Q: What does r2SCAN meta-GGA give for CuY₄Se₂S in No. 10?
A: The calculated energy band gap is 0.00 eV.

Task: estimate the r2SCAN+rVV10 result for BiSr₄AsI₂ in No. 10.
Answer: hole effective mass along b 0.31 m_e, effective hole mass 11° away from the [101] direction 3.5 m_e and effective hole mass 12° away from the [101̄] direction 14 m_e